Crystal	Space group	Case	Method	Remark	Result
ZnInGaTe<sub>2</sub>Se<sub>2</sub>	C2	electron carriers	r²SCAN + spin-orbit coupling	-	S (300 K, doping 1e+18 cm⁻³) -341 uV/K; S (300 K, doping 1e+19 cm⁻³) -164 uV/K; S (300 K, doping 1e+20 cm⁻³) -49 uV/K
ordered In<sub>0.5</sub>Ga<sub>0.5</sub>S	I4/mcm	electron carriers	r²SCAN + spin-orbit coupling	The undoped crystal's own electrons and holes change the coefficient by 10 μV/K or more up to 10¹⁹ per cm³ at 300 K, up to 10²⁰ at 600 K and up to 10²⁰ at 900 K, and the second set's often at heavier doping and lower temperature too. Those values hang on the overlap, and on giving electrons and holes the same relaxation time. r2SCAN can close a real gap. HSE06 gives these bands no gap	S (300 K, doping 1e+18 cm⁻³) -1 uV/K; S (300 K, doping 1e+19 cm⁻³) -7 uV/K; S (300 K, doping 1e+20 cm⁻³) -31 uV/K
tripotassium hydrogen diselenate (K<sub>3</sub>HSe<sub>2</sub>O<sub>8</sub>)	C2/c	hole transport	HSE06 + spin-orbit coupling	-	S (300 K, doping 1e+18 cm⁻³) 686 uV/K; S (300 K, doping 1e+19 cm⁻³) 487 uV/K; S (300 K, doping 1e+20 cm⁻³) 290 uV/K; S (300 K, doping 1e+21 cm⁻³) 109 uV/K
In<sub>3</sub>SiF<sub>7</sub>	Cm	electron carriers	r²SCAN + spin-orbit coupling	-	S (300 K, doping 1e+18 cm⁻³) -527 uV/K; S (300 K, doping 1e+19 cm⁻³) -330 uV/K; S (300 K, doping 1e+20 cm⁻³) -146 uV/K; S (300 K, doping 1e+21 cm⁻³) -37 uV/K
tetragonal yttrium sulfide fluoride	-	electron carriers	r²SCAN + spin-orbit coupling	-	S (300 K, doping 1e+18 cm⁻³) -393 uV/K; S (300 K, doping 1e+19 cm⁻³) -203 uV/K; S (300 K, doping 1e+20 cm⁻³) -63 uV/K
copper magnesium tin selenide (Cu<sub>2</sub>MgSnSe<sub>4</sub>)	P-42m	hole transport	r²SCAN + spin-orbit coupling	The undoped crystal's own electrons and holes change the coefficient by 10 μV/K or more up to 10²⁰ per cm³ at 300 K, up to 10²¹ at 600 K and up to 10²¹ at 900 K, and the second set's often at heavier doping and lower temperature too. Those values, of which some even have their sign reversed, hang on the overlap, and on giving electrons and holes the same relaxation time. r2SCAN can close a real gap. HSE06 gives these bands a gap of 0.40 eV	S (300 K, doping 1e+18 cm⁻³) 8 uV/K; S (300 K, doping 1e+19 cm⁻³) 16 uV/K; S (300 K, doping 1e+20 cm⁻³) 67 uV/K; S (300 K, doping 1e+21 cm⁻³) 70 uV/K
SrCa2As2	P-3m1	electrons	r²SCAN + spin-orbit coupling	-	S (300 K, doping 1e+18 cm⁻³) -559 uV/K; S (300 K, doping 1e+19 cm⁻³) -362 uV/K; S (300 K, doping 1e+20 cm⁻³) -178 uV/K; S (300 K, doping 1e+21 cm⁻³) -64 uV/K
C<sub>4</sub>H<sub>12</sub>F<sub>2</sub>Ga<sub>2</sub>N<sub>2</sub>O<sub>8</sub>P<sub>2</sub>	P-1	electron carriers	HSE06 + spin-orbit coupling	-	S (300 K, doping 1e+18 cm⁻³) -451 uV/K; S (300 K, doping 1e+19 cm⁻³) -257 uV/K; S (300 K, doping 1e+20 cm⁻³) -95 uV/K; S (300 K, doping 1e+21 cm⁻³) -20 uV/K
yttrium oxyorthogermanate (Y<sub>2</sub>GeO<sub>5</sub>)	C2/c	hole transport	r²SCAN + spin-orbit coupling	-	S (300 K, doping 1e+18 cm⁻³) 709 uV/K; S (300 K, doping 1e+19 cm⁻³) 510 uV/K; S (300 K, doping 1e+20 cm⁻³) 312 uV/K; S (300 K, doping 1e+21 cm⁻³) 109 uV/K
GaAlP2	I-42d	holes	r²SCAN + spin-orbit coupling	-	S (300 K, doping 1e+18 cm⁻³) 553 uV/K; S (300 K, doping 1e+19 cm⁻³) 357 uV/K; S (300 K, doping 1e+20 cm⁻³) 180 uV/K; S (300 K, doping 1e+21 cm⁻³) 51 uV/K
yttrium trifluoride (YF<sub>3</sub>)	P6<sub>3</sub>/m	electron carriers	HSE06 + spin-orbit coupling	-	S (300 K, doping 1e+18 cm⁻³) -571 uV/K; S (300 K, doping 1e+19 cm⁻³) -374 uV/K; S (300 K, doping 1e+20 cm⁻³) -187 uV/K; S (300 K, doping 1e+21 cm⁻³) -59 uV/K
Mg2Ti3O8	P63mc	electrons	HSE06 + spin-orbit coupling	-	S (300 K, doping 1e+18 cm⁻³) -737 uV/K; S (300 K, doping 1e+19 cm⁻³) -538 uV/K; S (300 K, doping 1e+20 cm⁻³) -341 uV/K; S (300 K, doping 1e+21 cm⁻³) -151 uV/K
Cu<sub>4</sub>Mo<sub>5</sub>O<sub>17</sub>	P-1	electron carriers	r²SCAN + spin-orbit coupling	The undoped crystal's own electrons and holes change the coefficient by 10 μV/K or more up to 10¹⁸ per cm³ at 600 K and up to 10¹⁹ at 900 K, and the second set's often at heavier doping and lower temperature too. Those values hang on the gap, and on giving electrons and holes the same relaxation time. r2SCAN usually makes a gap too narrow. HSE06 gives these bands a gap of 1.66 eV; The electrons are so heavy that they may hop rather than move in bands, which the calculation assumes	S (300 K, doping 1e+18 cm⁻³) -661 uV/K; S (300 K, doping 1e+19 cm⁻³) -463 uV/K; S (300 K, doping 1e+20 cm⁻³) -265 uV/K; S (300 K, doping 1e+21 cm⁻³) -73 uV/K
ZnInAlSe<sub>4</sub>	I-4	hole transport	HSE06 + spin-orbit coupling	-	S (300 K, doping 1e+18 cm⁻³) 456 uV/K; S (300 K, doping 1e+19 cm⁻³) 275 uV/K; S (300 K, doping 1e+20 cm⁻³) 156 uV/K; S (300 K, doping 1e+21 cm⁻³) 76 uV/K
Mg2HfTiN4	P2/m	holes	r²SCAN + spin-orbit coupling	The undoped crystal's own electrons and holes change the coefficient by 10 μV/K or more up to 10¹⁸ per cm³ at 900 K, and the second set's often at heavier doping and lower temperature too. Those values hang on the gap, and on giving electrons and holes the same relaxation time. r2SCAN usually makes a gap too narrow. HSE06 gives these bands a gap of 1.54 eV	S (300 K, doping 1e+18 cm⁻³) 474 uV/K; S (300 K, doping 1e+19 cm⁻³) 284 uV/K; S (300 K, doping 1e+20 cm⁻³) 137 uV/K; S (300 K, doping 1e+21 cm⁻³) 70 uV/K
Rb<sub>2</sub>GeSe<sub>3</sub>	C2/m	electron carriers	r²SCAN + spin-orbit coupling	-	S (300 K, doping 1e+18 cm⁻³) -507 uV/K; S (300 K, doping 1e+19 cm⁻³) -311 uV/K; S (300 K, doping 1e+20 cm⁻³) -137 uV/K; S (300 K, doping 1e+21 cm⁻³) -39 uV/K
K<sub>2</sub>PdAs<sub>2</sub>	Cmcm	hole transport	r²SCAN + spin-orbit coupling	The undoped crystal's own electrons and holes change the coefficient by 10 μV/K or more up to 10¹⁸ per cm³ at 600 K and up to 10¹⁹ at 900 K, and the second set's often at heavier doping and lower temperature too. Those values hang on the gap, and on giving electrons and holes the same relaxation time. r2SCAN usually makes a gap too narrow. HSE06 gives these bands a gap of 1.53 eV	S (300 K, doping 1e+18 cm⁻³) 652 uV/K; S (300 K, doping 1e+19 cm⁻³) 454 uV/K; S (300 K, doping 1e+20 cm⁻³) 254 uV/K; S (300 K, doping 1e+21 cm⁻³) 50 uV/K
Bi<sub>4</sub>MgO<sub>8</sub>	P-1	hole transport	r²SCAN + spin-orbit coupling	The undoped crystal's own electrons and holes change the coefficient by 10 μV/K or more up to 10¹⁹ per cm³ at 900 K, and the second set's often at heavier doping and lower temperature too. Those values hang on the gap, and on giving electrons and holes the same relaxation time. r2SCAN usually makes a gap too narrow. HSE06 gives these bands a gap of 1.68 eV	S (300 K, doping 1e+18 cm⁻³) 639 uV/K; S (300 K, doping 1e+19 cm⁻³) 442 uV/K; S (300 K, doping 1e+20 cm⁻³) 254 uV/K; S (300 K, doping 1e+21 cm⁻³) 102 uV/K
BaAs<sub>2</sub>O<sub>6</sub>	P-31m	hole transport	r²SCAN + spin-orbit coupling	-	S (300 K, doping 1e+18 cm⁻³) 791 uV/K; S (300 K, doping 1e+19 cm⁻³) 592 uV/K; S (300 K, doping 1e+20 cm⁻³) 394 uV/K; S (300 K, doping 1e+21 cm⁻³) 199 uV/K
Lu<sub>2</sub>ZnO<sub>4</sub>	C2/m	electron carriers	HSE06 + spin-orbit coupling	-	S (300 K, doping 1e+18 cm⁻³) -402 uV/K; S (300 K, doping 1e+19 cm⁻³) -211 uV/K; S (300 K, doping 1e+20 cm⁻³) -68 uV/K
SrCaZnN2	I4mm	electrons	HSE06 + spin-orbit coupling	-	S (300 K, doping 1e+18 cm⁻³) -401 uV/K; S (300 K, doping 1e+19 cm⁻³) -222 uV/K; S (300 K, doping 1e+20 cm⁻³) -145 uV/K; S (300 K, doping 1e+21 cm⁻³) -89 uV/K
barium pyrovanadate (Ba<sub>2</sub>V<sub>2</sub>O<sub>7</sub>)	P-1	hole transport	HSE06 + spin-orbit coupling	The holes are so heavy that they may hop rather than move in bands, which the calculation assumes	S (300 K, doping 1e+18 cm⁻³) 721 uV/K; S (300 K, doping 1e+19 cm⁻³) 523 uV/K; S (300 K, doping 1e+20 cm⁻³) 324 uV/K; S (300 K, doping 1e+21 cm⁻³) 122 uV/K
AgAlGeO4	I-4	electrons	r²SCAN + spin-orbit coupling	-	S (300 K, doping 1e+18 cm⁻³) -377 uV/K; S (300 K, doping 1e+19 cm⁻³) -189 uV/K; S (300 K, doping 1e+20 cm⁻³) -57 uV/K
GST124 (GeSb<sub>2</sub>Te<sub>4</sub>)	Pbam	hole transport	HSE06 + spin-orbit coupling	-	S (300 K, doping 1e+18 cm⁻³) 550 uV/K; S (300 K, doping 1e+19 cm⁻³) 353 uV/K; S (300 K, doping 1e+20 cm⁻³) 159 uV/K; S (300 K, doping 1e+21 cm⁻³) 39 uV/K